Simulation summary

rhombohedral germanium(II) telluride(11-20) surface, 6.2 Å film / HSE06@PBE / electron affinity 4.11 eV [experiment: GeTe (R3m): electron affinity = 4.2 eV (2e+20 carriers per cm³, from Al-Al2O3-GeTe junction, tunnelling)]
cubic HfFe2 (No. 227), zirconium substituting for hafnium (Zr_Hf), 1 in 8 / PBEsol / lattice constant a 6.889 Å / mean distance from the doped site to its 16 nearest neighbours 2.894 Å / change in volume per atom 0.184 %
PdS2 (Pbca), Au substituting for Pd, 25% Au / PBE+D3(BJ) / lattice constant a 5.609 Å / lattice constant b 5.664 Å / lattice constant c 6.988 Å / mean distance from the doped site to its 4 nearest neighbours 2.454 Å / change in volume per atom 1.831 %
rhombohedral TaNb2VC3 (No. 160) / PBE / lattice constant a 3.107 Å / lattice constant c 29.89 Å
TiVSiGe (Pm), Zn substituting for Ge, under -0.8% of biaxial strain in the (010) plane (on the ordered crystal's own axes), 1 in 6 / r²SCAN (remark: doubtful: it includes the strain energy of another functional's geometry) / substitution energy 0.09 eV
AlB2-type hafnium diboride (No. 191) / LAK / density of states within about 0.4 eV of the Fermi level 0.086 states/eV per atom
cubic ordered Al0.25Ga0.75Sb (No. 215), germanium substituting for antimony (Ge_Sb), 25% Ge / r2SCAN+D3(BJ) (remark: doubtful) / net spin moment of the cell 0.343 μB / largest spin moment on one atom 0.032 μB
Fe2CoPd (P4/mmm) / PET-OMat-S (machine-learned potential) / lowest optical phonon at the zone centre (negative if imaginary) 111.2 cm⁻¹
trigonal ordered AlAs0.5P0.5(11-20) surface (No. 156), 7.9 Å film / LAK / theoretical smallest direct gap 2.380 eV
Bi2InSbS2Te4, zirconium substituting for bismuth (Zr_Bi) (site 2 of 2) in a sheet, 1 in 4 / r²SCAN (remark: doubtful) / ionization potential 4.96 eV
trigonal ordered Hg0.5Zn0.5Se0.5Te0.5 (No. 156) / revPBE / volume 31.6 Å³ per atom
Zn6S2Se3Te (P3m1) / r²SCAN / theoretical widest gap near the Fermi level 0.824 eV / theoretical gap between filled and empty levels 0.824 eV
In2CS (R3m), (11-20) surface, 7.7 Å film / HSE06 / ionization potential 5.30 eV
cubic palladium diselenide(001) surface, 9.4 Å film / PBEsol (remark: doubtful) / density of states within about 0.2 eV of the Fermi level 0.440 states/eV per atom
L10 NiCu(101) surface, 12.0 Å film / PBE / theoretical band gap 0.00 eV
monoclinic Cd2HgS2Se(010) surface (No. 8), 8.3 Å film / LDA / ionization potential 5.89 eV
Cr3Si-type Nb3Pt, tantalum substituting for niobium (Ta_Nb), 1 in 24 / PBE (remark: doubtful) / density of states within about 0.4 eV of the Fermi level 1.029 states/eV per atom
trigonal PtAu2Cu9 (No. 164) / EAM (force field) / bulk modulus 100 GPa
trigonal ordered GaSe0.5S0.5 (No. 164), 2D sheet, 4 layers / PBEsol+D3(BJ) / theoretical band gap 1.39 eV
hexagonal ruthenium tribromide (No. 193), sulfur substituting for bromine (S_Br), 1 in 18 / PBE+D3(BJ) / density of states within about 0.4 eV of the Fermi level 0.660 states/eV per atom
orthorhombic CoNiSi4 (No. 59) / MACE-MPA-0 (machine-learned potential) / volume 13.2 Å³ per atom
beta-trisilicon tetranitride, sulfur substituting for nitrogen (S_N) (site 1 of 2), 1 in 24 / PBEsol / lattice constant a 7.705 Å / lattice constant c 2.929 Å / mean distance from the doped site to its 3 nearest neighbours 2.181 Å / change in volume per atom 2.644 %
hexagonal TaMoS2Te2 (No. 187), neutral tellurium antisite on the tantalum site (Te_Ta), 24-atom cell / r2SCAN+rVV10 (remark: doubtful) / density of states within about 0.4 eV of the Fermi level 0.359 states/eV per atom
ZnTe (P63mc), neutral Te interstitial, 36-atom cell / PBEsol / largest shift of a host atom 1.325 Å